First-principles data

| formula | space group | theory | remark | result |
|---|---|---|---|---|
| W$_{3}$MoTe$_{2}$Se$_{4}$S$_{2}$ | P3m1 | r²SCAN+rVV10 | - | 11 component of the elastic stiffness tensor in Voigt notation 195 GPa; 12 component of the elastic stiffness tensor in Voigt notation 43.7 GPa; 13 component of the elastic stiffness tensor in Voigt notation 11.4 GPa; 33 component of the elastic stiffness tensor in Voigt notation 50.1 GPa; 44 component of the elastic stiffness tensor in Voigt notation 16.0 GPa; 14 component of the elastic stiffness tensor in Voigt notation -0.1 GPa |
| Ca$_{2}$Ir$_{2}$ZnGe$_{3}$ | Cm | DFT (r2SCAN) | - | 44 component of the elastic stiffness tensor in Voigt notation 64.4 GPa; 55 component of the elastic stiffness tensor in Voigt notation 40.1 GPa; 66 component of the elastic stiffness tensor in Voigt notation 28.5 GPa; 15 component of the elastic stiffness tensor in Voigt notation -3.2 GPa; 25 component of the elastic stiffness tensor in Voigt notation 1.7 GPa; 35 component of the elastic stiffness tensor in Voigt notation 2.4 GPa |
| Cu$_{6}$ZnO$_{8}$ | Fm-3m | DFT (r2SCAN) | - | 11 component of the elastic stiffness tensor in Voigt notation 209 GPa; 12 component of the elastic stiffness tensor in Voigt notation 124 GPa; 44 component of the elastic stiffness tensor in Voigt notation 31.4 GPa |
| Ba$_{5}$Ge$_{3}$ | P4/ncc | DFT (r2SCAN) | - | 11 component of the elastic stiffness tensor in Voigt notation 45.4 GPa; 12 component of the elastic stiffness tensor in Voigt notation 14.3 GPa; 13 component of the elastic stiffness tensor in Voigt notation 17.1 GPa; 33 component of the elastic stiffness tensor in Voigt notation 40.5 GPa; 44 component of the elastic stiffness tensor in Voigt notation 13.5 GPa; 66 component of the elastic stiffness tensor in Voigt notation 20.1 GPa |
| CaHf(BO$_{3}$)$_{2}$ | R-3 | DFT (r2SCAN) | - | 15 component of the elastic stiffness tensor in Voigt notation -9.5 GPa |
| Rb$_{5}$Te$_{3}$ | I4/m | r²SCAN+rVV10 | - | 16 component of the elastic stiffness tensor in Voigt notation 0.3 GPa |
| CoGeSe | P21 | DFT (r2SCAN) | - | 46 component of the elastic stiffness tensor in Voigt notation -21.6 GPa |
| MnAl$_{2}$Br$_{2}$Cl$_{6}$ | C2/m | r²SCAN+U+rVV10 | - | 46 component of the elastic stiffness tensor in Voigt notation -0.7 GPa |
| CsAc(CO3)2 | C2/c | DFT (r2SCAN) | - | 11 component of the elastic stiffness tensor in Voigt notation 85.2 GPa; 12 component of the elastic stiffness tensor in Voigt notation 74.3 GPa; 13 component of the elastic stiffness tensor in Voigt notation 21.4 GPa; 22 component of the elastic stiffness tensor in Voigt notation 92.9 GPa; 23 component of the elastic stiffness tensor in Voigt notation 14.1 GPa; 33 component of the elastic stiffness tensor in Voigt notation 58.6 GPa |
| Ta2NbRu3 | Pmma | DFT (r2SCAN) | - | 44 component of the elastic stiffness tensor in Voigt notation 53.6 GPa; 55 component of the elastic stiffness tensor in Voigt notation 95.5 GPa; 66 component of the elastic stiffness tensor in Voigt notation 61.2 GPa |
| ScInGe | Cmcm | DFT (r2SCAN) | - | 44 component of the elastic stiffness tensor in Voigt notation 27.2 GPa; 55 component of the elastic stiffness tensor in Voigt notation 29.0 GPa; 66 component of the elastic stiffness tensor in Voigt notation 48.5 GPa |
| La2Cu3Ga | Fmmm | DFT (r2SCAN) | elastically unstable | 11 component of the elastic stiffness tensor in Voigt notation 66.7 GPa; 12 component of the elastic stiffness tensor in Voigt notation 43.4 GPa; 13 component of the elastic stiffness tensor in Voigt notation 55.8 GPa; 22 component of the elastic stiffness tensor in Voigt notation 96.6 GPa; 23 component of the elastic stiffness tensor in Voigt notation 75.9 GPa; 33 component of the elastic stiffness tensor in Voigt notation 101 GPa |